Calculated properties

[optB86b-vdW] AbbA CbbC-stacked GaSe-type In2SSe bilayer, upper layer S-In-In-Se and lower layer Se-In-In-S from the bottom, site letters run upward through the stack, cations lowercase and anions uppercase (remark: not checked against measurements; sensitive to the choice of valence shells): energy relative to AbbA BaaB stacking = -3.92 meV per unit cell, interlayer spacing between the facing atomic planes = 2.846 Å